Simulation summary

r2SCAN gives a Fe11Ru5(210) slab in #123 a surface formation energy of 2.72 J/m2.
r2SCAN predicts that a bismuth scandate(10-10) slab in #161 has a surface formation energy of 1.02 J/m2.
r2SCAN gives an AlSiW(11-21) slab in #153 a surface formation energy of 2.15 J/m2.
r2SCAN gives a GaTi2W(111) slab in #225 a surface formation energy of 2.41 J/m2.
r2SCAN predicts that an indium monoxide(001) slab in #61 has a surface formation energy of 0.88 J/m2.
r²SCAN+rVV10 gives the (31-1) surface of Zr2CuGa3 in Cm a surface formation energy of 2.03 J/m2.
r2SCAN gives an AuNb6Re(111) slab in #200 a surface formation energy of 2.63 J/m2.
r2SCAN predicts that an AsOYZn(102) slab in #129 has a surface formation energy of 0.74 J/m2.
r2SCAN gives a Cu4FeSe4(105) slab in #121 a surface formation energy of 0.45 J/m2.
r²SCAN+rVV10 gives an inverse trirutile Mn2O6Te(100) slab in #136 a surface formation energy of 1.21 J/m2.
r2SCAN predicts that a Bi16GeO40S7(001) slab in #1 (remark: may be polar) has a surface formation energy of 0.53 J/m2.
r2SCAN predicts that a L21 MnNi2Sn(111) slab has a surface formation energy of 1.67 J/m2.
PBEsol predicts that a BHfRh3(111) slab in #221 has a surface formation energy of 2.39 J/m2.
r²SCAN+rVV10 predicts that the (013) surface of BiGa7P8Se32 in I222 (remark: may be polar) has a surface formation energy of 0.30 J/m2.
r2SCAN gives an AsMg2N3(110) slab in #36 a surface formation energy of 1.68 J/m2.
r2SCAN predicts that a MoRh2(013) slab in #62 has a surface formation energy of 2.91 J/m2.
r2SCAN gives a B4MoTa2Ti3(131) slab in #38 a surface formation energy of 3.14 J/m2.
r²SCAN+D4 gives a HfSeTa(001) slab in #129 a surface formation energy of 0.19 J/m2.
r2SCAN gives the (011) surface of Ba(AsF6)(BF4) in Pnma a surface formation energy of 0.28 J/m2.
r2SCAN predicts that an O24PrSb7Ti6(001) slab in #1 has a surface formation energy of 0.78 J/m2.
r2SCAN predicts that the (111) surface of NbRe in Cmmm has a surface formation energy of 2.95 J/m2.
r²SCAN+rVV10 predicts that an ordered AlAs0.5P0.5(112) slab in #115 has a surface formation energy of 1.06 J/m2.
r2SCAN gives a Nb5W3(0001) slab in #166 a surface formation energy of 2.71 J/m2.
r²SCAN+rVV10 gives an ordered Hg0.5Cd0.5Te(11-20) slab in #160 a surface formation energy of 0.31 J/m2.